Computed values

compound	symmetry	functional	remark	result
Ru2AuAl3	Cmmm	r2SCAN	-	elastic stiffness C44 114 GPa; elastic stiffness C55 116 GPa; elastic stiffness C66 123 GPa
EuNiF5	C2/c	r²SCAN+U	-	elastic stiffness C11 177 GPa; elastic stiffness C12 18.0 GPa; elastic stiffness C13 56.7 GPa; elastic stiffness C22 140 GPa; elastic stiffness C23 64.2 GPa; elastic stiffness C33 128 GPa
Mg3Pt2Zn2	C2/m	r2SCAN	elastically unstable	elastic stiffness C46 42.4 GPa
CaAg2AlF8	P2/m	r2SCAN	-	elastic stiffness C11 30.5 GPa; elastic stiffness C12 22.9 GPa; elastic stiffness C13 28.0 GPa; elastic stiffness C22 142 GPa; elastic stiffness C23 26.6 GPa; elastic stiffness C33 50.1 GPa
ScAlSi	Cmcm	r2SCAN	-	elastic stiffness C11 219 GPa; elastic stiffness C12 71.2 GPa; elastic stiffness C13 45.7 GPa; elastic stiffness C22 173 GPa; elastic stiffness C23 42.7 GPa; elastic stiffness C33 227 GPa
C4H8Br2CdO4Pb2	P-1	r²SCAN+rVV10	-	elastic stiffness C44 8.7 GPa; elastic stiffness C55 7.8 GPa; elastic stiffness C66 4.7 GPa; elastic stiffness C14 1.5 GPa; elastic stiffness C15 -2.2 GPa; elastic stiffness C16 1.8 GPa
La4CuSi3	Pmm2	r2SCAN	-	elastic stiffness C11 110 GPa; elastic stiffness C12 38.7 GPa; elastic stiffness C13 32.1 GPa; elastic stiffness C22 101 GPa; elastic stiffness C23 47.6 GPa; elastic stiffness C33 89.7 GPa
Ca2MgRh2In3	Cm	r2SCAN	-	elastic stiffness C44 51.6 GPa; elastic stiffness C55 32.0 GPa; elastic stiffness C66 29.1 GPa; elastic stiffness C15 0.5 GPa; elastic stiffness C25 3.0 GPa; elastic stiffness C35 2.7 GPa